DFT results

monoclinic Ca₃La₆BC₂Ga₃ (C2/m) was studied in MS1, where its mean density of states in a window of roughly ±0.4 eV centred on EF equals 0.880 states/eV per atom.
tetragonal Ta₃Mo₅ (P4/mmm) was studied in r²SCAN, where its mean density of states in a window of roughly ±0.2 eV centred on EF equals 0.475 states/eV per atom.
rhombohedral Ga₅P₂As₂Sb (R3m) was studied in PET-OMAD-S (machine-learned potential), where its E_form equals -0.27 eV/atom.
orthorhombic ScAgSe₂ (P2₁2₁2₁) was studied in r²SCAN, where its E_form equals -1.27 eV/atom.
Within r²SCAN, rhombohedral In₅Ga₃P₄As₄ (R3m) is found to have an a-axis length of 4.129 Å, a lattice parameter c of 81.17 Å, a theoretical density of 5.016 g/cm^3 and a mean distance to the closest neighbouring atom of 2.496 Å.
rhombohedral CsNaO₈BrCl (R3m) was studied in r²SCAN, where its average electron effective mass equals 0.98 m_e.
Within r2SCAN+D3(BJ), orthorhombic C₃H₅N₃O₈ (Cmc2₁) (remark: without LO-TO splitting) is found to have a top zone-centre optical mode of 3177 cm-1.
rhombohedral Ag₃AsO₃ (R3c) (+1.5% biaxial strain in the (0001) plane) was studied in GGA-PBEsol, where its average electron effective mass equals 1.30 m_e.
trigonal TiMo₃S₂Se₆ (P3m1) was studied in vdW-DF-cx, where its computed energy band gap equals 0.00 eV.
rhombohedral Al₃PtCu (R3m) (at 2.5 GPa) was studied in r²SCAN, where its a-axis length equals 2.845 Å, its lattice parameter c equals 30.64 Å, its theoretical density equals 7.876 g/cm^3, its mean distance to the closest neighbouring atom equals 2.574 Å and its mean distance d_avg of the 12 nearest atoms from the Al site equals 2.746 Å.
tetragonal Ta₄RhAl (I422) was studied in MACE-MPA-0 (machine-learned potential), where its lowest zone-center optical phonon frequency (negative if imaginary) equals 72.03 cm-1.
tetragonal CaMoS₄ (I4₁/a) was studied in GGA-PBEsol, where its harmonic mean of the directional hole effective masses equals 1.056 m_e.